First-principles data

Zr3TeO8 (P-1), neutral Zr vacancy, Zr-rich; DFT-r2SCAN; formation energy 10.71 eV
ZrTe3 (P-3m1); r2SCAN+rVV10; density 6.10 g/cm³; cohesive energy 4.12 eV/atom; vs measured: ZrTe3 (P21/m): density = 6.97 g/cm³
PrNi (Cmcm); DFT-r2SCAN (remark: 4f moments left out); net magnetic moment 0.00 μB/atom; vs measured: saturation moment per atom = 1.13 μB (bulk magnetization)
Cd3(SO4)F4 (P-3); HSE06+D3; calculated least direct gap 4.45 eV; calculated band gap with spin-orbit coupling 4.40 eV; density 5.42 g/cm³; energy above competing phases 43 meV/atom
CdZnSeS (R3m), Cu interstitial; DFT-r2SCAN (remark: may include the filling of a band); binding energy of one added Cu atom -1.99 eV
Hf13Ge2N12 (R-3m); DFT-r2SCAN; formation energy -1.71 eV/atom
Ti7NbN8 (Fm-3m), neutral N vacancy; DFT-r2SCAN; change of the net moment by a vacancy 0.00 μB
Sr3Cd2As2Se2 (R-3m), (10-17) surface; DFT-r2SCAN; ionization energy 3.94 eV
Zr6Pb2C5 (P-3m1); DFT-r2SCAN; calculated band gap 0.00 eV
Na2BiNbO6 (P2_1/c); DFT-r2SCAN; volume 12.2 Å³/atom
CaAu2Te2 (I4_1/amd); r2SCAN+rVV10; formation energy -0.66 eV/atom
Ca2Ta2O7 (Fd-3m); DFT-r2SCAN; density 6.48 g/cm³; energy above competing phases 14 meV/atom; cohesive energy 6.92 eV/atom
HgAs2O6 (P-31m); r2SCAN+D4; bulk modulus 151 GPa
Mn2Rh4GaBi2 (Cmcm); DFT-r2SCAN; energy above competing phases 181 meV/atom; states at Fermi level 0.47 per eV per atom
Sc3Pd4Sn (Im-3m); DFT-r2SCAN; volume 17.8 Å³/atom
KB2C4N (P1), (001)-oriented surface; r2SCAN+rVV10; surface energy 0.38 J/m2